Calculated properties

formula & space group & theory & result \\
\hline
Na$_{2}$(BH$_{4}$)F & R3m & r²SCAN & total magnetic moment per atom 0.00 μB per atom \\
CaLa$_{2}$Te$_{4}$(112) surface & I$\bar{4}$2d & r²SCAN & specific surface energy 0.45 J m-2 \\
YCuSeS & P3m1 & r²SCAN & enthalpy of formation -1.52 eV per atom \\
Sc$_{6}$FeAs$_{2}$ & P$\bar{6}$2m & r²SCAN & volume 20.0 A^3/atom \\
Ru$_{2}$BeGe & Fm$\bar{3}$m & r2SCAN+rVV10 & total magnetic moment per atom 0.00 μB per atom \\
RbCO$_{2}$F & Pnma & HSE06 & theoretical minimum direct band gap 7.14 eV \\
Mg$_{6}$VO$_{8}$(100) surface & Fm$\bar{3}$m & r²SCAN & specific surface energy 1.04 J m-2 \\
Ba$_{2}$Ti$_{5}$O$_{9}$(001) surface & P4/mmm & r²SCAN & specific surface energy 1.18 J m-2 \\